Computed values

Within r²SCAN, intermetallic Nb2Ni (Fmmm, no. 69) is found to have a bulk modulus of 192 GPa.